Relaxed structures from a DFT study of interstitial O near the interface of Al2O3 on As-terminated In0.5Ga0.5As(001)

They can include metastable forms and reference structures, such as a clean host or a free molecule. Learned potentials proposed many of the starting structures, and made any amorphous part.

A periodic cell (Al58As56Ga24H4In24O82, charge +1, net moment 1 μB), relaxed in r2SCAN:
248
Lattice="11.849 0 0 0 11.7451 0 -0.5169 -0.4714 31.2563" pbc="T T T"
As 0.907 0.729 0.234
As 4.132 4.711 0.225
As 7.949 2.077 0.272
As 8.111 7.745 0.264
As 10.64 4.842 0.411
H 5.242 5.732 0.425
As 0.664 6.506 0.513
As 9.594 9.704 0.645
As 3.457 9.351 0.651
In 11.794 2.759 1.561
In 5.788 8.725 1.551
Ga 2.637 11.47 1.606
In 5.714 2.937 1.694
Ga 8.518 0.006 1.752
Ga 2.613 5.719 1.913
Ga 8.996 5.944 1.864
In 11.683 8.617 1.889
As 4.093 1.306 3.01
As 10.078 1.392 3.107
As 7.379 4.421 3.111
As 4.179 7.196 3.179
As 7.245 10.176 3.207
As 1.408 4.114 3.296
As 1.387 10.137 3.306
As 10.126 7.291 3.516
Ga 8.682 2.836 4.563
In 5.647 11.668 4.628
Ga 2.84 2.727 4.666
In 5.707 5.722 4.681
Ga 2.802 8.642 4.663
In 11.577 11.626 4.656
In 11.711 5.646 4.764
Ga 8.642 8.759 4.757
As 1.411 1.301 6.113
As 7.315 1.366 6.063
As 10.011 4.234 6.144
As 7.277 7.233 6.147
As 4.118 10.156 6.127
As 4.159 4.208 6.15
As 1.448 7.187 6.15
As 10.03 10.189 6.188
Ga 8.661 -0.08 7.575
In 5.758 2.777 7.619
In 11.661 2.781 7.573
Ga 2.787 5.706 7.575
Ga 8.662 5.757 7.572
In 5.707 8.706 7.619
In 11.659 8.662 7.583
Ga 2.749 11.591 7.591
As 10.048 1.337 9.045
As 1.401 4.273 9.039
As 4.123 7.178 9.043
As 10.031 7.211 9.048
As 4.129 1.309 9.062
As 7.318 4.299 9.067
As 1.399 10.134 9.064
As 7.325 10.186 9.054
In 5.738 -0.128 10.547
In 11.648 -0.13 10.506
Ga 2.77 2.808 10.484
Ga 8.706 2.828 10.477
In 5.694 5.739 10.543
In 11.606 5.708 10.493
Ga 2.761 8.635 10.487
Ga 8.674 8.705 10.506
As 1.377 1.39 11.947
As 1.361 7.177 11.94
As 4.182 10.046 11.939
As 7.333 1.419 11.964
As 4.11 4.24 12.015
As 10.058 4.218 11.998
As 7.303 7.224 11.972
As 10.052 10.173 11.986
Ga 2.818 -0.131 13.218
Ga 8.712 -0.02 13.395
Ga 2.666 5.689 13.411
Ga 8.646 5.704 13.366
In 11.593 8.616 13.416
In -0.178 2.812 13.531
In 5.789 2.863 13.517
In 5.749 8.642 13.545
As 4.136 1.247 14.749
As 1.479 10.165 14.669
As 9.956 7.123 14.844
As 7.413 10.27 14.838
As 4.019 7.099 14.865
As 10.055 1.386 15.036
As 7.321 4.414 15.031
As 1.346 4.308 15.053
Ga 2.886 8.832 16.212
In 5.647 -0.204 16.335
Ga 2.74 2.636 16.287
Ga 8.759 8.767 16.26
In -0.264 11.391 16.284
Ga 8.674 2.935 16.48
In 5.514 5.722 16.524
In 11.514 5.798 16.478
As 2.242 0.331 17.258
As 0.773 7.995 17.45
As 6.598 7.959 17.493
As 4.538 3.524 17.674
H 8.431 0.333 17.751
As 7.312 1.359 17.784
As 10.656 9.483 17.847
As 4.686 9.572 17.804
As 10.013 4.497 18.246
H 1.089 7.745 18.911
O 1.907 0.073 18.959
Al 3.038 3.964 19.409
O 9.65 -0.255 19.723
O 1.431 4.665 19.75
O 6.911 5.909 19.823
O 0.034 1.933 19.945
Al -0.131 3.734 19.867
Al 6.944 7.853 19.903
Al 8.666 5.716 19.986
Al 7.465 1.755 20.228
O 6.965 9.631 20.175
O 4.599 0.346 20.338
Al 1.577 1.041 20.313
O 2.785 2.443 20.448
O 8.814 7.497 20.393
Al 10.402 1.057 20.493
O 9.145 2.346 20.516
O 3.849 5.173 20.527
Al 8.377 10.667 20.509
O 6.08 2.793 20.722
Al 5.697 10.838 20.704
Al 4.486 1.952 20.791
Al 5.499 5.759 20.869
O 7.196 0.169 20.994
Al 2.157 5.857 21.025
O 5.478 7.528 21.082
O 2.659 7.532 21.406
O 11.186 3.85 21.59
O 8.774 4.959 21.612
O 0.404 6.393 21.598
O 1.157 0.09 21.69
Al 9.876 8.245 21.679
O -0.273 8.914 21.858
O 9.149 9.867 21.881
Al 9.358 3.316 22.031
Al 4.169 8.321 22.026
O 4.768 10.038 22.05
O 10.469 0.74 22.278
O 6.255 5.136 22.398
Al 1.107 7.856 22.393
O 4.363 2.699 22.492
Al 6.17 3.339 22.472
O 2.039 4.827 22.511
Al 0.659 10.41 22.493
O 7.798 2.564 22.645
Al 0.218 4.986 22.638
Al 7.946 5.891 22.934
Al 2.76 3.326 22.953
O 9.301 7.165 22.997
O 1.962 9.391 23.059
Al 9.719 10.858 23.229
Al -0.38 1.818 23.308
O 1.25 2.553 23.373
Al 4.794 10.987 23.612
O 5.891 0.771 23.73
O 10.138 2.979 23.676
O 4.127 7.717 23.73
O 11.365 10.687 23.876
O 8.468 0.03 24.034
Al 7.481 1.491 24.021
O 1.251 7.297 24.096
O 3.548 0.529 24.163
O 7.106 7.048 24.237
O 6.109 3.166 24.317
O -0.386 5.168 24.323
O 8.333 4.838 24.392
O 6.137 10.036 24.404
Al 4.659 1.936 24.492
O 9.038 9.438 24.534
Al 8.817 7.717 24.635
Al 2.603 8.559 24.586
O 3.273 3.325 24.702
Al 5.417 7.19 24.804
Al 9.986 4.27 24.905
O 3.773 9.971 24.876
O 0.015 1.344 24.978
Al 7.721 10.457 24.995
Al 6.701 4.627 25.131
Al 1.501 2.373 25.271
O 5.14 5.491 25.304
Al 0.818 6.099 25.334
Al -0.141 -0.316 25.435
Al 3.023 -0.3 25.707
O 7.894 1.669 25.823
Al 3.64 4.642 25.884
O 2.471 5.887 25.963
O 9.578 6.97 25.971
Al 5.327 9.855 26.023
O 1.362 10.728 25.954
O 2.465 1.3 26.324
O 4.957 1.963 26.3
O 0.959 3.661 26.289
O 5.344 8.095 26.333
O 2.25 8.424 26.341
O 10.325 0.053 26.515
O 9.87 3.445 26.462
Al 9.516 1.665 26.632
O 7.116 10.265 26.629
Al 6.568 2.322 26.806
O 6.829 4.085 26.777
O 0.298 6.714 26.918
O 4.419 11.112 26.91
Al 10.586 7.554 27.26
O 11.149 9.255 27.273
Al 1.146 9.543 27.36
O 3.524 3.852 27.499
Al 2.146 6.969 27.503
Al 3.504 2.032 27.581
Al 1.105 3.653 28.023
Al 10.634 10.823 28.022
Al 5.216 7.615 28.066
Al 9.701 3.707 28.324
O 3.847 6.515 28.258
Al 7.699 10.015 28.29
O 9.379 1.934 28.399
Al 6.767 4.846 28.372
O 6.601 6.581 28.437
O 8.422 8.462 28.38
O 0.478 11.121 28.392
O 6.906 2.015 28.466
O 1.861 2.129 28.657
O 11.356 4.105 28.717
O 1.686 5.302 28.721
O 1.776 8.435 28.681
O 9.057 11.114 28.75
Al 4.759 11.214 28.679
O 8.476 4.914 28.775
O 4.707 9.151 28.802
O 4.463 1.334 28.937
O 10.35 6.762 28.852
Al 3.631 4.893 29.016
O 6.553 11.164 29.049
Al 8.45 6.858 29.11
Al 8.007 0.8 29.246
O 5.44 4.099 29.248
O 2.982 11.034 29.209
Al 1.556 0.451 29.376
Al -0.084 5.738 29.371
Al 3.062 9.269 29.602
Al 5.676 2.356 29.738
H 9.509 9.43 30.475

A periodic cell (Al58As56Ga24H4In24O82, charge +1, net moment 1 μB), relaxed in r2SCAN:
248
Lattice="11.849 0 0 0 11.7451 0 -0.5169 -0.4714 31.2563" pbc="T T T"
As 7.957 2.067 0.232
As 4.163 4.742 0.241
As 0.929 0.734 0.258
As 8.138 7.764 0.274
As 10.721 4.922 0.438
H 5.275 5.771 0.374
As 0.745 6.586 0.53
As 9.633 9.724 0.64
As 3.494 9.377 0.657
In 0.007 2.804 1.56
In 5.832 8.762 1.559
Ga 2.69 11.504 1.613
In 5.771 2.985 1.698
Ga 8.564 0.039 1.751
Ga 2.678 5.773 1.94
Ga 9.05 5.996 1.885
In 11.734 8.681 1.909
As 4.158 1.345 3.02
As 10.134 1.436 3.11
As 7.446 4.459 3.125
As 4.246 7.246 3.209
As 7.3 10.213 3.218
As 1.467 4.158 3.31
As 1.453 10.186 3.335
As 10.188 7.343 3.534
In 5.719 -0.027 4.647
Ga 8.755 2.881 4.586
In 11.65 -0.052 4.678
Ga 2.913 2.774 4.676
In 5.787 5.775 4.705
Ga 2.873 8.695 4.698
In -0.069 5.701 4.782
Ga 8.709 8.814 4.779
As 1.497 1.356 6.143
As 7.389 1.415 6.091
As 4.233 4.256 6.166
As 10.089 4.287 6.172
As 1.518 7.237 6.183
As 7.356 7.286 6.18
As 4.2 10.208 6.165
As 10.105 10.245 6.209
Ga 2.838 -0.097 7.633
Ga 8.748 -0.021 7.607
In 5.832 2.834 7.643
In -0.084 2.856 7.6
Ga 2.869 5.754 7.6
Ga 8.75 5.819 7.609
In -0.111 8.729 7.615
In 5.798 8.765 7.663
As 4.222 1.369 9.117
As 10.16 1.398 9.06
As 1.493 4.34 9.097
As 7.397 4.354 9.093
As 4.201 7.227 9.072
As 10.126 7.274 9.095
As 1.481 10.196 9.109
As 7.421 10.249 9.102
Ga 2.858 2.864 10.54
Ga 8.818 2.894 10.477
Ga 2.842 8.677 10.521
In 5.843 -0.061 10.608
In -0.103 -0.05 10.56
In -0.13 5.797 10.558
In 5.777 5.796 10.575
Ga 8.792 8.786 10.562
As 1.464 1.471 12.038
As 7.522 1.457 11.991
As 10.144 4.288 12.018
As 1.429 7.287 12.043
As 7.384 7.3 11.986
As 4.247 10.104 11.966
As 4.209 4.29 12.084
As 10.187 10.245 12.066
Ga 2.84 -0.135 13.278
Ga 8.759 5.81 13.371
Ga 8.909 0.072 13.517
In 6.001 2.943 13.487
Ga 2.803 5.804 13.451
In -0.165 2.858 13.601
In 5.859 8.74 13.562
In -0.081 8.799 13.594
As 4.534 1.052 14.601
As 4.116 7.222 14.906
As 9.984 7.305 14.858
As 7.55 10.327 14.875
As 1.571 10.378 14.944
As 7.484 4.476 15.025
As 1.178 4.606 15.055
As 10.276 1.379 15.257
Ga 3.544 2.394 16.197
Ga 2.958 8.886 16.314
Ga 8.883 8.904 16.348
In 5.708 5.841 16.441
In 5.858 -0.248 16.45
Ga 8.807 2.988 16.51
In 11.383 5.994 16.571
In 0.13 -0.174 16.831
As 1.418 3.004 16.9
As 6.7 8.031 17.524
As 0.84 8.044 17.557
As 4.781 3.723 17.73
H 8.496 0.429 17.808
As 7.375 1.454 17.806
As 4.77 9.595 17.897
As 10.725 9.526 18.012
O 1.564 0.348 18.217
As 9.972 4.54 18.27
H 1.164 7.744 19.005
Al 2.876 3.905 19.219
O 9.574 -0.284 19.749
Al 1.478 0.894 19.834
O 1.344 4.651 19.789
O 6.828 5.875 19.803
O -0.063 1.906 19.874
Al -0.182 3.689 19.853
Al 6.887 7.809 19.934
Al 8.58 5.682 19.978
O 2.722 2.315 20.124
O 6.918 9.573 20.23
O 4.501 0.276 20.278
Al 7.4 1.731 20.268
O 8.737 7.448 20.406
Al 10.37 1.023 20.496
O 9.091 2.305 20.52
O 3.757 5.088 20.453
Al 8.306 10.634 20.538
Al 4.349 1.89 20.714
O 5.964 2.727 20.691
Al 5.607 10.777 20.655
Al 5.393 5.701 20.823
O 7.101 0.129 20.973
Al 2.11 5.774 21.023
O 5.39 7.475 21.06
O 1.097 -0.163 21.186
O 2.601 7.457 21.401
O 11.119 3.789 21.597
O 8.689 4.926 21.599
O 0.332 6.357 21.594
Al 9.827 8.197 21.662
O -0.329 8.859 21.817
O 9.111 9.825 21.884
Al 9.278 3.292 22.014
Al 4.093 8.278 22.013
O 4.7 9.992 22.03
O 10.471 0.733 22.278
Al 0.638 10.377 22.311
O 4.212 2.643 22.41
Al 6.043 3.287 22.428
O 6.156 5.088 22.362
Al 1.049 7.815 22.368
O 1.943 4.756 22.526
O 7.696 2.523 22.593
Al 0.127 4.964 22.618
Al 7.849 5.867 22.909
Al 2.666 3.269 22.989
O 9.251 7.113 22.984
O 1.918 9.368 22.997
Al 9.713 10.811 23.213
Al 11.356 1.848 23.346
O 1.196 2.416 23.398
Al 4.742 10.94 23.587
O 5.825 0.732 23.701
O 10.017 2.981 23.68
O 4.059 7.679 23.719
O 11.395 10.693 23.783
O 8.43 -0.02 23.983
Al 7.425 1.432 23.967
O 1.186 7.287 24.081
O 3.489 0.476 24.153
O 7.042 7.05 24.191
O 5.994 3.128 24.269
O 11.401 5.135 24.315
O 8.227 4.817 24.372
O 6.099 10.006 24.384
Al 4.593 1.877 24.494
O 9.033 9.399 24.532
Al 8.773 7.674 24.615
Al 2.537 8.539 24.557
O 3.218 3.273 24.707
Al 5.358 7.156 24.782
Al 9.888 4.295 24.9
O 3.728 9.925 24.857
O -0.14 1.352 25.036
Al 7.694 10.411 24.968
Al 6.608 4.561 25.104
Al 1.419 2.309 25.299
O 5.077 5.458 25.292
Al 0.759 6.082 25.311
Al -0.191 -0.359 25.383
Al 2.977 -0.354 25.698
O 7.854 1.635 25.764
Al 3.578 4.603 25.877
O 2.406 5.844 25.944
O 9.534 6.897 25.945
O 1.304 10.692 25.934
Al 5.294 9.812 26.002
O 2.415 1.244 26.321
O 4.915 1.905 26.291
O 0.908 3.61 26.303
O 5.305 8.053 26.318
O 2.195 8.388 26.322
O 9.806 3.426 26.432
O 10.248 -0.048 26.462
Al 9.504 1.617 26.553
O 7.088 10.215 26.604
Al 6.535 2.263 26.777
O 6.77 4.03 26.751
O 0.248 6.674 26.9
O 4.382 11.062 26.892
Al 10.531 7.493 27.254
O 11.106 9.191 27.266
Al 1.095 9.499 27.347
O 3.482 3.807 27.488
Al 2.085 6.93 27.486
Al 3.461 1.987 27.576
Al 1.049 3.605 28.032
Al 5.167 7.564 28.049
Al 10.584 10.766 27.984
O 3.792 6.468 28.235
O 9.352 1.868 28.329
Al 9.649 3.65 28.274
O 8.393 8.399 28.346
Al 7.664 9.955 28.267
O 6.878 1.955 28.434
Al 6.719 4.793 28.35
O 6.552 6.53 28.442
O 0.419 11.082 28.381
O 1.824 2.083 28.652
O 11.295 4.038 28.721
O 1.63 5.237 28.736
O 1.736 8.395 28.67
O 9.021 11.051 28.737
Al 4.721 11.162 28.66
O 8.426 4.847 28.767
O 10.303 6.695 28.849
O 4.666 9.102 28.786
O 4.43 1.282 28.927
Al 3.575 4.849 29.007
O 6.518 11.108 29.026
Al 8.409 6.806 29.109
Al 7.984 0.747 29.206
O 5.4 4.036 29.226
O 2.934 10.987 29.176
Al 1.512 0.404 29.36
Al -0.158 5.659 29.423
Al 3.023 9.228 29.588
Al 5.656 2.3 29.711
H 9.552 9.434 30.468

A periodic cell (Al58As56Ga24H4In24O82, charge +1, net moment 1 μB), relaxed in r2SCAN:
248
Lattice="11.849 0 0 0 11.7451 0 -0.5169 -0.4714 31.2563" pbc="T T T"
As 0.922 0.754 0.236
As 7.942 2.074 0.235
As 4.127 4.7 0.2
As 8.149 7.727 0.265
As 10.641 4.849 0.377
H 5.213 5.748 0.389
As 0.657 6.518 0.416
As 9.597 9.716 0.627
As 3.995 9.949 0.654
In 11.791 2.792 1.559
Ga 8.531 0.028 1.735
In 5.744 2.986 1.665
In 5.975 8.637 1.691
Ga 2.615 11.683 1.742
Ga 2.572 5.701 1.84
In 11.685 8.61 1.844
Ga 9.036 5.949 1.874
As 4.149 1.407 3.08
As 10.083 1.419 3.099
As 7.399 4.452 3.102
As 4.112 7.242 3.101
As 1.405 4.148 3.298
As 1.409 10.136 3.259
As 7.317 10.226 3.272
As 10.159 7.318 3.515
Ga 8.698 2.865 4.581
In 5.723 5.792 4.639
In 11.606 11.658 4.641
In 5.67 -0.048 4.671
Ga 2.858 2.807 4.705
Ga 2.814 8.693 4.682
In 11.726 5.679 4.787
Ga 8.703 8.792 4.8
As 1.436 1.335 6.107
As 7.336 1.404 6.083
As 4.188 4.294 6.15
As 7.291 7.272 6.144
As 4.134 10.185 6.146
As 10.028 4.26 6.157
As 1.468 7.225 6.158
As 10.084 10.226 6.21
Ga 2.762 -0.115 7.619
Ga 8.685 -0.053 7.601
In 5.772 2.827 7.634
In 11.689 2.809 7.593
Ga 2.806 5.759 7.609
Ga 8.669 5.781 7.592
In 11.687 8.69 7.629
In 5.734 8.738 7.651
As 4.148 1.35 9.078
As 10.078 1.359 9.052
As 1.415 4.315 9.056
As 7.334 4.329 9.09
As 4.138 7.225 9.068
As 10.04 7.234 9.068
As 1.419 10.171 9.093
As 7.346 10.22 9.085
In 11.647 -0.113 10.546
Ga 2.783 2.846 10.516
Ga 8.733 2.839 10.49
In 11.622 5.743 10.541
Ga 2.772 8.669 10.533
In 5.745 -0.098 10.596
In 5.704 5.775 10.568
Ga 8.697 8.733 10.558
As 1.382 1.412 11.962
As 7.386 1.426 11.984
As 10.076 4.219 12.017
As 4.127 4.279 12.036
As 1.355 7.235 11.987
As 7.303 7.255 11.999
As 4.168 10.087 11.989
As 10.085 10.184 12.048
Ga 2.801 -0.089 13.289
Ga 2.67 5.729 13.434
Ga 8.664 5.719 13.368
Ga 8.736 -0.016 13.47
In 5.838 2.888 13.507
In -0.167 8.707 13.543
In -0.176 2.797 13.575
In 5.742 8.671 13.59
As 4.176 1.315 14.717
As 9.972 7.132 14.831
As 3.985 7.149 14.911
As 1.457 10.335 14.873
As 7.396 10.285 14.894
As 7.333 4.447 15.035
As 10.086 1.378 15.131
As 1.348 4.322 15.058
Ga 2.803 2.7 16.25
Ga 8.685 8.68 16.277
Ga 2.837 8.866 16.295
In 5.581 -0.171 16.354
Ga 8.663 2.953 16.507
In 5.498 5.728 16.533
In 11.482 5.771 16.488
In 11.431 11.272 16.5
As 0.709 7.944 17.499
As 6.541 7.948 17.52
H 8.373 0.328 17.735
As 4.561 3.565 17.702
As 2.636 0.813 17.826
As 7.269 1.373 17.773
As 4.668 9.608 17.847
As 10.49 9.296 17.922
O 0.919 -0.051 18.106
As 9.995 4.473 18.258
H 1.021 7.677 18.957
Al 3.04 3.944 19.463
O 9.589 -0.269 19.715
Al 1.225 0.63 19.724
O 1.411 4.644 19.741
O 6.882 5.882 19.831
O -0.063 1.879 19.87
Al -0.12 3.677 19.854
Al 6.917 7.824 19.92
Al 8.636 5.688 19.982
Al 7.411 1.735 20.211
O 6.937 9.598 20.193
O 4.561 0.327 20.351
O 8.768 7.465 20.406
Al 10.331 1.042 20.491
O 9.086 2.331 20.502
O 3.826 5.237 20.517
Al 8.333 10.647 20.514
O 6.052 2.792 20.723
Al 5.645 10.798 20.678
Al 4.475 1.917 20.849
O 2.883 2.694 20.779
Al 5.477 5.741 20.883
O 7.143 0.147 20.98
Al 2.129 5.834 21.038
O 1.004 -0.314 21.143
O 5.467 7.507 21.113
O 2.612 7.512 21.445
O 11.175 3.774 21.585
O 8.757 4.935 21.611
O 0.375 6.344 21.611
Al 9.827 8.215 21.678
O -0.332 8.812 21.898
O 9.136 9.857 21.879
Al 9.325 3.288 22.013
Al 4.136 8.286 22.034
O 4.723 10.005 22.041
O 10.477 0.751 22.265
O 6.241 5.109 22.415
Al 0.613 10.318 22.369
Al 6.176 3.311 22.484
O 2.012 4.767 22.514
Al 1.061 7.783 22.455
O 7.781 2.515 22.638
O 4.464 2.575 22.605
Al 2.726 3.17 22.613
Al 0.206 4.929 22.625
Al 7.923 5.873 22.926
O 9.264 7.141 22.997
O 1.888 9.353 23.096
Al 9.727 10.854 23.213
Al 11.424 1.852 23.304
O 1.26 2.415 23.272
Al 4.78 10.938 23.605
O 10.084 2.972 23.67
O 4.093 7.689 23.743
O 5.895 0.687 23.822
O 11.401 10.739 23.811
O 8.462 0.005 24.015
Al 7.464 1.465 24.032
O 3.52 0.477 24.126
O 1.235 7.219 24.156
O 11.444 5.12 24.309
O 7.087 7.027 24.252
Al 4.624 1.916 24.433
O 6.157 3.116 24.352
O 8.32 4.834 24.386
O 6.117 9.936 24.374
O 9.043 9.42 24.539
O 3.225 3.282 24.628
Al 8.798 7.699 24.63
Al 2.565 8.517 24.601
Al 5.395 7.166 24.799
Al 9.957 4.264 24.886
O 3.749 9.933 24.881
Al 7.692 10.427 24.949
O -0.015 1.418 24.997
Al 6.695 4.616 25.117
Al 1.558 2.411 25.164
O 5.131 5.456 25.277
Al -0.116 -0.271 25.382
Al 0.85 5.931 25.37
Al 3.002 -0.316 25.678
O 7.913 1.638 25.822
Al 3.625 4.587 25.802
O 2.533 5.9 25.98
O 9.572 6.942 25.959
Al 5.304 9.824 26.001
O 1.339 10.728 25.967
O 1.006 3.75 26.19
O 2.441 1.299 26.275
O 4.935 1.943 26.272
O 5.327 8.066 26.34
O 9.874 3.436 26.443
O 2.223 8.424 26.377
O 10.341 0.028 26.48
Al 9.539 1.648 26.597
O 7.087 10.264 26.595
Al 6.558 2.31 26.744
O 6.832 4.072 26.764
O 4.397 11.089 26.896
O 0.312 6.621 26.963
Al 10.61 7.513 27.214
O 11.149 9.21 27.274
Al 1.131 9.539 27.373
Al 3.505 2.01 27.519
O 3.513 3.827 27.456
Al 2.179 6.953 27.494
Al 1.124 3.648 27.948
Al 10.613 10.791 27.973
Al 5.23 7.592 28.065
Al 9.704 3.695 28.286
O 3.854 6.514 28.297
Al 7.665 10.021 28.255
O 9.386 1.92 28.374
O 6.893 2.003 28.419
Al 6.768 4.806 28.36
O 6.602 6.542 28.439
O 8.346 8.463 28.395
O 0.443 11.089 28.413
O 1.83 2.111 28.599
O 11.367 4.105 28.646
O 1.717 5.263 28.7
O 1.764 8.405 28.725
O 9.04 11.104 28.705
Al 4.744 11.213 28.651
O 8.476 4.888 28.767
O 10.318 6.759 28.813
O 4.701 9.125 28.807
O 4.433 1.318 28.913
Al 3.631 4.86 28.973
O 6.532 11.167 29.027
Al 8.432 6.842 29.059
Al 8.01 0.805 29.191
O 5.426 4.071 29.229
Al -0.063 5.755 29.237
O 2.953 11.011 29.18
Al 1.536 0.45 29.339
Al 3.063 9.254 29.57
Al 5.668 2.326 29.688
H 9.476 9.436 30.445

A periodic cell (Al58As56Ga24H4In24O82, charge +2), relaxed in r2SCAN:
248
Lattice="11.849 0 0 0 11.7451 0 -0.5169 -0.4714 31.2563" pbc="T T T"
As 7.954 2.07 0.232
As 0.925 0.745 0.268
As 4.175 4.769 0.26
As 8.143 7.789 0.279
H 5.29 5.8 0.359
As 10.787 5.002 0.456
As 0.811 6.671 0.545
As 9.645 9.747 0.639
As 3.504 9.409 0.671
In 0.035 2.842 1.547
In 5.848 8.796 1.557
Ga 2.706 11.543 1.615
Ga 8.576 0.067 1.75
In 5.79 3.024 1.702
Ga 9.07 6.046 1.887
In 11.752 8.738 1.926
Ga 2.709 5.822 1.958
As 4.173 1.389 3.024
As 10.152 1.479 3.1
As 7.473 4.498 3.124
As 4.275 7.291 3.223
As 7.317 10.245 3.22
As 1.489 4.196 3.307
As 1.476 10.238 3.35
As 10.21 7.384 3.541
In 5.741 0.018 4.636
Ga 8.779 2.92 4.58
In 11.668 0.006 4.678
Ga 2.934 2.823 4.677
In 5.818 5.817 4.707
Ga 2.897 8.741 4.7
In -0.045 5.737 4.774
Ga 8.729 8.856 4.777
As 1.511 1.42 6.149
As 7.41 1.457 6.088
As 4.255 4.307 6.174
As 10.109 4.332 6.169
As 1.541 7.277 6.176
As 7.38 7.331 6.188
As 4.224 10.263 6.161
As 10.124 10.291 6.206
Ga 2.862 -0.034 7.615
Ga 8.766 0.023 7.6
In -0.066 2.921 7.608
In 5.861 2.881 7.637
Ga 2.894 5.813 7.602
Ga 8.773 5.858 7.603
In -0.091 8.767 7.595
In 5.825 8.825 7.652
As 4.243 1.422 9.109
As 10.176 1.444 9.056
As 1.509 4.415 9.113
As 7.428 4.394 9.095
As 4.229 7.298 9.07
As 10.145 7.323 9.093
As 1.507 10.244 9.074
As 7.44 10.302 9.117
In -0.072 -0.013 10.514
Ga 2.889 2.928 10.523
Ga 8.84 2.926 10.482
In 5.816 5.861 10.549
Ga 2.879 8.773 10.497
In 5.852 -0.005 10.611
In -0.125 5.867 10.579
Ga 8.802 8.815 10.556
As 1.493 1.488 11.986
As 7.513 1.518 12.005
As 10.17 4.316 12.033
As 4.226 4.384 12.04
As 7.425 7.331 12.008
As 1.473 7.404 12.035
As 4.28 10.152 11.996
As 10.192 10.331 12.054
Ga 2.98 0.025 13.26
Ga 2.777 5.846 13.413
Ga 8.787 5.826 13.391
Ga 8.858 0.094 13.507
In 6.012 3.063 13.467
In -0.154 8.809 13.535
In -0.083 2.882 13.553
In 5.886 8.761 13.575
As 4.427 1.383 14.647
As 4.117 7.245 14.877
As 10.099 7.223 14.916
As 7.569 10.331 14.911
As 1.426 4.444 14.996
As 7.467 4.554 15.066
As 10.21 1.489 15.191
As 1.759 10.651 15.158
Ga 2.919 2.802 16.026
In 5.786 -0.119 16.346
Ga 3.035 8.891 16.339
Ga 8.84 8.782 16.358
Ga 8.745 3.041 16.542
In -0.243 5.828 16.548
In 5.567 5.788 16.494
In 11.451 11.446 16.729
As 2.63 0.536 16.991
As 0.893 7.994 17.541
As 6.678 7.972 17.521
As 4.567 3.614 17.613
H 8.472 0.444 17.793
As 7.347 1.466 17.801
As 4.858 9.647 17.864
As 10.701 9.353 18.063
O 1.282 0.295 18.249
As 10.018 4.537 18.258
H 1.237 7.726 18.991
Al 2.975 3.894 19.317
O 1.373 4.579 19.732
O 9.572 11.438 19.74
O 6.844 5.835 19.798
Al 1.42 0.894 19.912
O -0.086 1.896 19.889
Al -0.198 3.683 19.887
Al 6.897 7.777 19.931
Al 8.598 5.658 19.985
O 2.705 2.245 20.098
O 6.925 9.535 20.236
O 4.451 0.21 20.28
Al 7.376 1.719 20.266
O 8.746 7.423 20.401
Al 10.334 1.008 20.511
O 9.069 2.293 20.519
O 3.772 5.056 20.505
Al 8.297 10.616 20.537
Al 5.59 10.724 20.632
Al 4.332 1.818 20.736
O 5.925 2.689 20.691
Al 5.418 5.67 20.833
O 7.075 0.104 20.938
Al 2.095 5.743 21.021
O 5.399 7.439 21.054
O 1.072 -0.216 21.193
O 2.602 7.422 21.395
O 11.106 3.776 21.609
O 8.686 4.904 21.607
O 0.34 6.316 21.566
Al 9.81 8.172 21.675
O -0.342 8.816 21.826
O 9.108 9.807 21.88
Al 9.255 3.265 22.028
Al 4.1 8.235 22.016
O 4.696 9.95 22.028
O 10.458 0.722 22.282
Al 0.611 10.334 22.336
O 4.175 2.607 22.404
Al 6.014 3.25 22.434
O 6.154 5.05 22.366
Al 1.048 7.779 22.364
O 1.921 4.703 22.505
O 7.671 2.488 22.584
Al 0.113 4.948 22.631
Al 7.837 5.837 22.922
Al 2.645 3.234 23.021
O 9.237 7.088 22.991
O 1.897 9.33 23.005
Al 9.683 10.762 23.241
Al 11.327 1.819 23.375
O 1.174 2.377 23.418
Al 4.726 10.902 23.588
O 5.803 0.704 23.691
O 9.994 2.96 23.688
O 4.052 7.641 23.719
O 11.373 10.671 23.792
O 8.405 -0.046 23.984
Al 7.4 1.407 23.972
O 1.184 7.229 24.066
O 3.472 0.439 24.157
O 7.028 7.027 24.191
O 5.975 3.091 24.27
O 11.384 5.109 24.319
O 8.207 4.785 24.379
O 6.082 9.979 24.392
Al 4.575 1.837 24.514
O 9.012 9.377 24.53
Al 8.755 7.649 24.624
Al 2.526 8.497 24.563
O 3.208 3.244 24.721
Al 5.347 7.123 24.792
Al 9.869 4.275 24.913
O 3.71 9.888 24.859
Al 7.672 10.39 24.983
O -0.174 1.326 25.063
Al 6.592 4.521 25.116
Al 1.391 2.277 25.323
O 5.067 5.425 25.296
Al 0.75 6.045 25.32
Al -0.214 11.354 25.402
Al 2.96 11.355 25.705
O 7.833 1.605 25.766
Al 3.568 4.575 25.894
O 9.518 6.865 25.948
O 1.285 10.663 25.94
O 2.396 5.815 25.952
Al 5.275 9.778 26.011
O 2.401 1.213 26.325
O 4.901 1.873 26.302
O 0.888 3.591 26.309
O 5.289 8.019 26.325
O 2.168 8.354 26.322
O 9.785 3.395 26.435
O 10.213 -0.091 26.464
Al 9.486 1.583 26.557
O 7.068 10.185 26.614
Al 6.519 2.229 26.79
O 6.755 3.996 26.762
O 0.232 6.643 26.898
O 4.365 11.032 26.894
Al 10.519 7.455 27.262
O 11.087 9.158 27.27
Al 1.075 9.469 27.354
O 3.466 3.778 27.499
Al 2.059 6.897 27.502
Al 3.439 1.959 27.589
Al 1.025 3.584 28.043
Al 10.557 10.728 27.992
Al 5.147 7.533 28.059
O 3.77 6.438 28.243
O 9.333 1.835 28.33
Al 9.626 3.618 28.274
O 8.373 8.37 28.347
Al 7.642 9.925 28.28
O 6.861 1.92 28.444
Al 6.701 4.761 28.365
O 0.39 11.055 28.386
O 6.533 6.499 28.458
O 1.803 2.057 28.65
O 11.268 4 28.731
O 1.719 8.37 28.676
O 8.999 11.021 28.747
Al 4.701 11.135 28.666
O 8.408 4.813 28.785
O 1.605 5.204 28.755
O 4.646 9.074 28.789
O 4.41 1.253 28.937
O 10.283 6.663 28.858
Al 3.551 4.823 29.021
O 6.497 11.079 29.037
Al 8.393 6.782 29.117
Al 7.968 0.717 29.216
O 5.379 4.001 29.234
O 2.907 10.961 29.164
Al 1.489 0.379 29.358
Al -0.209 5.61 29.48
Al 3.003 9.206 29.591
Al 5.639 2.268 29.719
H 9.574 9.444 30.47
